Computed values

crystal	case	functional	remark	shortest pseudocubic lattice parameter [Å]	second-longest pseudocubic lattice parameter [Å]	longest pseudocubic lattice constant [Å]
non-polar orthorhombic (Pbcn) Hf0.5Zr0.5O2 with S on 1.56% of the anion sites	stress-free, one quasi-random Hf16Zr16O63S cell	PBEsol	not checked against measurements	4.971	5.206	5.691
monoclinic HfO2 (P21/c) alloyed with Y and Mo at 12.5% and 6.25% of the metal sites, respectively	stress-free, one quasi-random Hf26Y4Mo2O64 cell	HSE06	not checked against measurements	5.157	5.192	5.339
antipolar orthorhombic (Pbca) HfO2 with Ca on 6.25% of the cation sites and compensating vacancies on 3.12% of the O sites	clamped to the polar phase's (001) plane at +2% biaxial strain, in its own lowest orientation, one quasi-random Hf30Ca2O62 cell	r2SCAN+rVV10	not checked against measurements	4.929	5.123	5.346
monoclinic Hf0.5Zr0.5O2 (P21/c) alloyed with La and W at 6.25% and 3.12% of the metal sites, respectively	stress-free, one quasi-random Zr15Hf14La2WO64 cell	LDA	not checked against measurements	5.104	5.193	5.247
scandium and hydrogen co-doped monoclinic Hf0.5Zr0.5O2 (P21/c) with cation-site and anion-site dopant fractions of 6.25% and 3.12% respectively	stress-free, one quasi-random Hf15Zr15Sc2O62H2 cell	PBEsol	not checked against measurements	5.116	5.178	5.283
antipolar o-HfO2 (Pbca) with 6.25% of cation sites occupied by Si and 6.25% by Sn	stress-free, one quasi-random Hf28Si2Sn2O64 cell	r2SCAN	not checked against measurements	4.983	5.063	5.192
antipolar orthorhombic (Pbca) Hf0.5Zr0.5O2 with La on 12.5% of the cation sites and W on 6.25% of the cation sites	stress-free, one quasi-random Hf13Zr13La4W2O64 cell	r2SCAN+rVV10	not checked against measurements	5.098	5.139	5.301
Hf0.5Zr0.5O2 in the tetragonal P42/nmc structure with Al replacing 6.25% of the cations and Cl replacing 3.12% of the anions	stress-free, one quasi-random Hf15Zr15Al2O62Cl2 cell	r2SCAN+rVV10	not checked against measurements	5.087	5.091	5.244
antipolar Pbca ZrO2 co-doped with 3.12% Al on the cation sublattice and 1.56% H on the anion sublattice	stress-free, one quasi-random Zr31AlO63H cell	PBEsol	not checked against measurements	5.012	5.055	5.232
tetragonal P42/nmc ZrO2 with Ca and Nb substituting 6.25% and 12.5% of the cations, respectively	stress-free, one quasi-random Zr26Nb4Ca2O64 cell	HSE06	not checked against measurements; the tetragonal cell is distorted, and is tetragonal only on average	5.080	5.101	5.306
tetragonal (P42/nmc) Hf0.5Zr0.5O2 with Al on 6.25% of the cation sites and H on 3.12% of the anion sites	stress-free, one quasi-random Hf15Zr15Al2O62H2 cell	r2SCAN+rVV10	not checked against measurements; the tetragonal cell is distorted, and is tetragonal only on average	5.047	5.053	5.202
monoclinic P21/c ZrO2 with 6.25% cation-site Tm doping and 1.56% of O sites vacant for charge compensation	stress-free, one quasi-random Zr30Tm2O63 cell	LDA	not checked against measurements	5.103	5.189	5.254